Computed values

[HSE06] orthorhombic SrCaCdF6 [No. 44]: calculated smallest direct band-gap energy E_g,dir = 7.17 eV, calculated band gap with SOC = 7.07 eV